DFT results

With r2SCAN ΔSCF on r2SCAN+rVV10 geometries, we obtain for an N atom (bonded to 2 C) of intact adsorbed 1,2,4-triazole on pristine TiN (100) facet (adsorbed at a surface density of 0.86 × 10¹⁴ per cm²) (remark: not checked against measurements) an initial-state part of the N 1s shift (relative to N bonded to 2 C in gaseous triazole, after adding the adsorbate-free surface's work function) of 0.44 eV.